one-shot HSE06 on r2SCAN+rVV10 orbitals and geometries predicts that an isolated slab with 6 metal-atom layers built from bulk ferroelectric Pca21 Hf0.5Zr0.5O2 in the (001) orientation (polar axis c, Hf and Zr in alternate planes, 1×2 cell, with 2 × (OH⁻ added on the positive face and H⁺ added on the negative face), doped with 1 La for Hf and 1 F for O per 53 Å² cell, dopants in the outermost cation layer at the polarization's negative face) (remark: not checked against measurements) has an E_sol(La), hexagonal La2O3 and HF consumed, monoclinic HfO2 and H2O released of -2.687 eV per La.